{"compound": "Sn6Ge3Si5", "space_group": "P1, no. 1", "system": "neutral antisite Sn on the Si sublattice (next to 2 Si and 2 Sn), 28-atom cell", "method": "r2SCAN meta-GGA", "mean outward shift of the defect site's first shell of neighbours [Å]": 0.172, "largest shift of a host atom [Å]": 0.187}
{"compound": "MgHgZn2S4", "space_group": "P3m1", "system": "(11-20) surface, 9.8 Å film", "method": "revPBE", "ionization potential [eV]": 5.9}
{"compound": "ZnSiN2", "space_group": "R3m, no. 160", "system": "under -1.6% of biaxial strain in the (0001) plane (on the ordered crystal's own axes)", "method": "DFT (PBE)", "lattice constant a [Å]": 3.040, "lattice constant c [Å]": 15.80}
{"compound": "Ag6AsNO8", "space_group": "P23, no. 195", "method": "DFT (PBE)", "density [g/cm³]": 6.316, "mean distance to the nearest neighbour [Å]": 1.870, "lattice constant a [Å]": 6.102, "mean distance from As to its 4 nearest neighbours [Å]": 1.742, "mean distance from N to its 4 nearest neighbours [Å]": 1.409}
{"compound": "scandium niobium oxide (ScNbO4)", "space_group": "Pc, no. 7", "method": "revPBE", "remark": "doubtful: it includes the strain energy of another functional's geometry", "formation energy [eV per atom]": -2.9}
{"compound": "Co3NiSi4", "space_group": "R3", "system": "neutral Si vacancy (next to 6 Co, 1 Ni and 6 Si), 32-atom cell", "method": "optB88-vdW", "remark": "doubtful: the average over energy may be far from the value at the Fermi level itself, and can even change the other way", "density of states within about 0.4 eV of the Fermi level [states/eV per atom]": 0.349}
{"compound": "(11-20) MoCrCN surface", "space_group": "P3m1, no. 156", "system": "7.0 Å film", "method": "DFT (PBE)", "remark": "doubtful", "density of states within about 0.2 eV of the Fermi level [states/eV per atom]": 0.554}
{"compound": "RbKBa5Sr", "space_group": "Amm2", "method": "r2SCAN meta-GGA", "volume [Å³ per atom]": 69}
{"compound": "indium scandium gallium nitride (In2Sc3GaN6)", "space_group": "Cm, no. 8", "method": "rSCAN", "calculated band gap [eV]": 2.4}
{"compound": "Mg6AlSn", "space_group": "P-6m2", "system": "In substituting for Mg (site 2 of 2), 1 in 18", "method": "DFT-LDA", "remark": "doubtful: it includes the strain energy of another functional's geometry", "substitution energy [eV]": 0.0}
{"compound": "Al4SiO8", "space_group": "C2/m, no. 12", "system": "neutral vacancy on the O sublattice (next to 4 Al), 26-atom cell", "experiment": "undoped Al4SiO8 (mullite, Pbam): band gap = 7.7 eV (single crystal, 2:1-mullite)", "method": "DFT (PBE)", "calculated widest gap near the Fermi level [eV]": 3.392, "calculated gap between filled and empty levels [eV]": 3.392}
{"compound": "BiSb3Te6", "space_group": "P1", "system": "neutral Te vacancy (site 4 of 6), 30-atom cell", "method": "PBE+D3(BJ)", "mean outward shift of the defect site's first shell of neighbours [Å]": -0.158, "largest shift of a host atom [Å]": 0.523}